DFT results

Pd2NiSn (P4/mmm, no. 123) by MS-B86bl => volume 14.8 Å³/atom
Mo2N (R-3m, no. 166) by AM05 => lowest optical phonon at the zone centre (negative if imaginary) 147.7 cm⁻¹
Ba4As2HBr (R-3m, no. 166) by DFT (PBEsol) => volume 33.2 Å³/atom
In6P5Sb (P3m1, no. 156) by TPSS => volume 27.8 Å³/atom
HfZr2Co3Zn3In3 (Imm2, no. 44), +1.5% biaxial strain in the (001) plane by r2SCAN+SOC => calculated band gap 0.00 eV
Sn2Ge2S3Se (Cm), -2% biaxial strain in the (001) plane by DFT (PBEsol) => calculated band gap 0.00 eV
Ni5In (Cmmm, no. 65) by PBEsol+SOC => density of states within about 0.2 eV of the Fermi level 1.396 states/eV per atom, largest spin moment on one atom 0.308 μB, largest orbital moment on one atom, in size 0.031 μB
Ru2Al3 (I4/mmm), +2% uniaxial strain along [100], other dimensions held by r2SCAN meta-GGA => mean distance to the nearest neighbour 2.558 Å, shortest distance from Al to its first shell of neighbours 2.529 Å, longest distance from Al to its first shell of neighbours 3.140 Å
Sr2Y2AgAuSe6 (Amm2, no. 38) by r2SCAN-L => formation energy -1.62 eV/atom
NbRh3Al2 (P4/mmm), on the lattice of NbRh3Ga2 by DFT-LDA => density of states within about 0.2 eV of the Fermi level 0.351 states/eV per atom
AgHg2GaTe4 (I-42m), +2.4% biaxial strain in the (001) plane by HSE06 hybrid DFT => calculated smallest direct gap 0.451 eV, energy relative to the unstrained cell 4.437 meV/atom, mean in-plane stress, positive in tension 1.027 GPa
LiAlO2 (I41/amd) by HSE06 hybrid DFT => calculated band gap 8.14 eV